First-principles data

compound	symmetry	system	experiment	theory	remark	formation energy [eV per atom]
ScNbRuFe	P4mm, tetragonal	-	-	DFT-r2SCAN	doubtful: it includes the strain energy of another functional's geometry	-0.28
YCuZnP2	P3m1	-	-	PET-OMat-S (machine-learned potential)	-	-0.80
CaLaBi	Cmm2, orthorhombic	(2,2) superlattice	-	PET-OMAD-S (machine-learned potential)	-	-0.74
Sc$_{2}$AlBP$_{4}$	Pm, monoclinic	-	-	PET-OMAD-S (machine-learned potential)	-	-0.56
WMoS$_{4}$	P$\bar{6}$m2, hexagonal	-	-	SCAN	doubtful: it includes the strain energy of another functional's geometry	-0.91
LiScSeS	P-6m2	3 + 3 superlattice	-	PET-MAD-S 1.6 (machine-learned potential)	-	-1.75
TaMoW$_{6}$	R$\bar{3}$m, rhombohedral	(1,1) superlattice	-	DFT-PBE	-	-0.06
PtPdSi$_{2}$	Pmc2$_{1}$, orthorhombic	-	-	DFT-PBEsol	doubtful: it includes the strain energy of another functional's geometry	-0.67
Zr$_{2}$GeSiS$_{2}$	P$\bar{4}$m2, tetragonal	-	-	DFT-PBEsol	-	-1.30
ZnCdC$_{2}$O$_{6}$	R$\bar{3}$, rhombohedral	(1,1) superlattice	-	PBE+D3(BJ)	doubtful: it includes the strain energy of another functional's geometry	-1.39
Sc$_{2}$TaNbRu$_{2}$Fe$_{2}$	Pma2, orthorhombic	(2,2) superlattice	-	DFT-PBE	doubtful: it includes the strain energy of another functional's geometry	-0.36
TaWSe$_{2}$S$_{2}$	P$\bar{6}$m2, hexagonal	(2,2) superlattice	-	rev-vdW-DF2	-	-0.88
sodium metaniobate	Amm2, orthorhombic	-	NaNbO3 (rhombic, Pbcm): formation enthalpy = -1325 kJ/mol (298 K)	DFT-r2SCAN	-	-2.78
CdHgZn$_{2}$Se$_{2}$Te$_{2}$	Pmm2, orthorhombic	(2,2) superlattice	-	DFT-PBEsol	-	-0.41
AgCuNiIn	P4/mmm, tetragonal	(1,1) superlattice	-	DFT-r2SCAN	-	0.05
ZrTiNbN$_{3}$	P3m1, trigonal	-	-	r²SCAN+rVV10	-	-1.72
Cd$_{3}$ZnTe$_{2}$Se$_{2}$	Pm, monoclinic	-	-	DFT-PBE	doubtful: it includes the strain energy of another functional's geometry	-0.52
Ti$_{6}$AlInC$_{2}$	Pmma, orthorhombic	(2,2) superlattice	-	DFT-PBEsol	-	-0.63
Sc$_{2}$In$_{2}$AlGaN$_{6}$	Cm, monoclinic	(1,1) superlattice	-	DFT-PBE	-	-0.81
HfTiTa2N4	P2/m	-	-	LAK	doubtful: it includes the strain energy of another functional's geometry	-1.34
tantalum(III) nitride	I4$_{1}$md, tetragonal	-	TaN (phase not stated): formation enthalpy = -58.2 kcal/mol (298 K)	DFT (LDA)	doubtful: it includes the strain energy of another functional's geometry	-1.76
YFeCuNi$_{3}$	P$\bar{6}$m2, hexagonal	-	-	DFT-PBEsol	-	-0.22
Bi$_{2}$Zn	I4/mmm, tetragonal	-	-	DFT (LDA)	doubtful: it includes the strain energy of another functional's geometry	0.20
TiTaWVC$_{2}$	Pm, monoclinic	(2,2) superlattice	-	DFT-PBEsol	doubtful: it includes the strain energy of another functional's geometry	-0.51